## initially clean Pd(100) after adsorption of 3.3 Cl atoms per nm², 1.21 nm² supercell
r2SCAN+rVV10 results
remark: from a provisional projection; its electronic state is in doubt; r2SCAN+rVV10's magnetism here may be an artefact
mean ICOHP of the intact Pd–Pd back bonds before modification, for surface Pd bonded to 1 Cl of the added atoms: -0.94 eV
mean ICOHP of the intact Pd–Pd back bonds after modification, for surface Pd bonded to 1 added Cl: -0.87 eV